Simulation summary

We ran r2SCAN on tetragonal Ti2NbSb (P42/mmc) and found that its magnetization M is 0.44 μ_B/atom. When orthorhombic IrSBr (Pmmn) is calculated with r2SCAN+rVV10, the magnetization M is 0.00 μ_B/atom. When rhombohedral Ti3B4C (R-3m) is calculated with r2SCAN, the magnetization M is 0.00 μ_B/atom. We ran r2SCAN+rVV10 on trigonal BaHg2Bi2 (P-3m1) and found that its magnetization M is 0.00 μ_B/atom. We ran r2SCAN on orthorhombic MgBe2Cl6 (C222) and found that its magnetization M is 0.00 μ_B/atom. We ran r2SCAN on rhombohedral BaPoF6 (R-3) and found that its magnetization M is 0.00 μ_B/atom. When cubic LuPd2Sb (Fm-3m) is calculated with r2SCAN, the magnetization M is 0.00 μ_B/atom. When tetragonal LaRhSbO (P4/nmm) is calculated with r2SCAN, the magnetization M is 0.00 μ_B/atom.